Computed values

compound	space group	theory	calculated E_g (direct) [eV]
wurtzite CuH	-	PBEsol	1.416
GaAl2Sb3	P3m1, No. 156	GW (G0W0@PBE)	0.805